Computed values

GGA-PBEsol gives HfSnO4 (space group #65) (+1.2% uniaxial strain parallel to [001]) an average volume per atom of 12.4 Å³ per atom.

GGA-PBEsol predicts that ordered Ti0.75Zr0.25Si (space group #47) has an average volume per atom of 15.0 Å³ per atom.

MACE-MPA-0 (machine-learned potential) gives Pd3Ag3Sn2 (space group #25) an average volume per atom of 17.8 Å³ per atom.

GGA-PBE gives Co4Al3Fe (space group #123) ((100) plane strained biaxially by +1%) an average volume per atom of 11.8 Å³ per atom.

r²SCAN predicts that ordered In0.75Ga0.25N (space group #6) ((001) plane strained biaxially by -1%) has an average volume per atom of 14.3 Å³ per atom.

MACE-MPA-0 (machine-learned potential) gives B20 PtAl (space group #198) (at 8 gigapascals) an average volume per atom of 14.1 Å³ per atom.

GGA-PBE predicts that VNb2GeSi5 (space group #107) has an average volume per atom of 14.5 Å³ per atom.

PET-MAD-S 1.6+D3(BJ) (machine-learned potential) predicts that Y2Se2Te (space group #119) (at 6 gigapascals) has an average volume per atom of 30.3 Å³ per atom.